CeTa3S6 (space group P6_322), temperature: 300, mass of: S, mass: 79.0; Boltzmann equation in r2SCAN, with S's mass set to 79; r²SCAN BTE mode-averaged phonon linewidth normalized by frequency at 300 K with mass substitution on one element: 0.49 %; share of κ_lat due to interband phonon tunnelling at 300 K (r2SCAN, Boltzmann equation, mass substitution on one element): 1.54 %; r2SCAN BTE 4ph share of heat-carrying phonon scattering at T = 300 K with mass substitution on one element: 3.0 %; phonon mean free path at 50% cumulative lattice thermal conductivity at 300 K (BTE, r2SCAN, one element's mass changed): 58.6 nm
Tl2Ag2Mo9Se11 (space group C2/c), temperature: 300, mass of: Tl, mass: 114.8; Boltzmann equation in r2SCAN, with Tl's mass set to 114.8; r²SCAN BTE mode-averaged phonon linewidth normalized by frequency at 300 K with mass substitution on one element: 4.88 %; share of κ_lat due to interband phonon tunnelling at 300 K (r2SCAN, Boltzmann equation, mass substitution on one element): 57.97 %; r2SCAN BTE 4ph share of heat-carrying phonon scattering at T = 300 K with mass substitution on one element: 24.4 %; phonon mean free path at 50% cumulative lattice thermal conductivity at 300 K (BTE, r2SCAN, one element's mass changed): 1.9 nm
CsMn3AuTe4 (space group Ima2), temperature: 300, mass of: Au, mass: 107.9; Boltzmann equation in r2SCAN+rVV10, with Au's mass set to 107.9; r²SCAN BTE mode-averaged phonon linewidth normalized by frequency at 300 K with mass substitution on one element: 15.46 %
Mg3VS4 (space group R-3m), temperature: 300, mass of: V, mass: 24.3; Boltzmann equation in r2SCAN+rVV10, with V's mass set to 24.3; r²SCAN BTE mode-averaged phonon linewidth normalized by frequency at 300 K with mass substitution on one element: 1.05 %; share of κ_lat due to interband phonon tunnelling at 300 K (r2SCAN, Boltzmann equation, mass substitution on one element): 4.28 %; r2SCAN BTE 4ph share of heat-carrying phonon scattering at T = 300 K with mass substitution on one element: 18.1 %; phonon mean free path at 50% cumulative lattice thermal conductivity at 300 K (BTE, r2SCAN, one element's mass changed): 17.2 nm